{"formula": "Nb6Cr2Sn", "sg": "Imm2", "case": "-1.5% equibiaxial strain in (001)", "xc": "PET-MAD-S 1.6 (machine-learned potential)", "strain energy E_s [meV per atom]": 4.920, "avg. in-plane stress (+ = tension) [GPa]": -3.213}
{"formula": "PdGeS", "sg": "Pca21", "case": "+1.5% biaxial strain in (010), no Poisson relaxation", "xc": "PET-MAD-S 1.6 (machine-learned potential)", "strain energy E_s [meV per atom]": 6.577, "avg. in-plane stress (+ = tension) [GPa]": 3.861}
{"formula": "PtPd5As", "sg": "P4/mmm", "case": "+1.5% equibiaxial strain in (001)", "xc": "MACE-MPA-0 (machine-learned potential)", "strain energy E_s [meV per atom]": 3.701, "avg. in-plane stress (+ = tension) [GPa]": 2.406}
{"formula": "Mg2CdSn3O6", "sg": "Cm", "case": "+4.5% shear strain between [100] and [010]", "xc": "rev-vdW-DF2", "strain energy E_s [meV per atom]": 0.756, "shearing stress [GPa]": 0.307}
{"formula": "Mg3La4Ge", "sg": "P4/mmm", "case": "+1% equibiaxial strain in (110)", "xc": "PET-OMAD-S (machine-learned potential)", "strain energy E_s [meV per atom]": 1.290, "avg. in-plane stress (+ = tension) [GPa]": 0.716}
{"formula": "LaAgIn5", "sg": "P4/mmm", "case": "-2.25% biaxial strain in the (001) plane", "xc": "r²SCAN", "strain energy E_s [meV per atom]": 5.212, "avg. in-plane stress (+ = tension) [GPa]": -1.612}
{"formula": "CaPdPO6", "sg": "P312", "case": "-3.6% biaxial strain in the (0001) plane, other dimensions held", "xc": "r2SCAN+rVV10", "strain energy E_s [meV per atom]": 45.54, "avg. in-plane stress (+ = tension) [GPa]": -18.69}
{"formula": "beryllia", "sg": "P42/mnm", "case": "-0.5% equibiaxial strain in (001)", "xc": "PET-OMAD-S+D3(BJ) (machine-learned potential)", "strain energy E_s [meV per atom]": 0.426, "avg. in-plane stress (+ = tension) [GPa]": -1.951}
{"formula": "rocksalt aluminum nitride", "case": "uniaxial strain ∥ [110]: -3%, transverse dimensions constant", "xc": "PET-MAD-S 1.6 (machine-learned potential)", "strain energy E_s [meV per atom]": 13.96, "uniaxial stress σ (positive in tension) [GPa]": -18.74}
{"formula": "Bi8Te3", "sg": "R-3m", "case": "-0.5% equibiaxial strain in (0001)", "xc": "MACE-MPA-0 (machine-learned potential)", "strain energy E_s [meV per atom]": 0.229, "avg. in-plane stress (+ = tension) [GPa]": -0.204}
{"formula": "Mn3Pt4Ni4", "sg": "Immm", "case": "-1.5% equibiaxial strain in (001)", "xc": "SevenNet-l3i5 (machine-learned potential)", "remark": "not the ground state; doubtful: it relaxed to a cell whose proportions differ from the given one's by over 8%", "strain energy E_s [meV per atom]": 4.625, "avg. in-plane stress (+ = tension) [GPa]": -3.674}
{"formula": "Hf4Zr2FeAs2", "sg": "Amm2", "case": "-3% uniaxial strain along [010]", "xc": "MACE-MPA-0 (machine-learned potential)", "strain energy E_s [meV per atom]": 7.720, "uniaxial stress σ (positive in tension) [GPa]": -4.278}